DFT results

| compound | space group | method | result | experiment |
|---|---|---|---|---|
| Zr3O | R-3c | r2SCAN meta-GGA | intrinsic resistivity at 300 K 57.4 micro-ohm cm | - |
| TiBeH | P4/nmm | r2SCAN meta-GGA | enthalpy of formation -0.24 eV per atom | - |
| C2HN3 | Cc | r2SCAN meta-GGA | mean atomic volume 5.6 Å³ per atom | - |
| Mg2WRe2O12 | C2/c | r2SCAN meta-GGA | mean atomic volume 17.7 Å³ per atom | - |
| KBi(CO3)2 | C2/c | HSE06, of the electrons alone, at long wavelengths | birefringence Δn 0.233; refractive index 1.698 | - |
| Th2Au2Zn | P4/mbm | r2SCAN meta-GGA | enthalpy of formation -0.57 eV per atom | - |
| Zr6ZnBi2 | P-62m | r2SCAN meta-GGA | mean atomic volume 22.8 Å³ per atom | - |
| LiAlO2 (lithium aluminium oxide) | P3m1 | r2SCAN meta-GGA | ρ 3.35 g cm⁻³ | LiAlO2 (phase not stated): density = 2.55 g/cm³ |